- Sr₂MgRh₄Ge₃ (strontium magnesium rhodium germanide) (C222, No. 21): DFT (r2SCAN) a 6.005 Å, lattice parameter b 6.007 Å, c lattice constant 10.50 Å
- MgHf₂C (magnesium hafnium carbide) (R3m, No. 160): DFT (r2SCAN) a 3.278 Å, c lattice constant 23.51 Å, crystallographic density D_x 8.956 g cm⁻³, mean nearest-neighbour (NN) spacing 2.511 Å, smallest interatomic separation 2.252 Å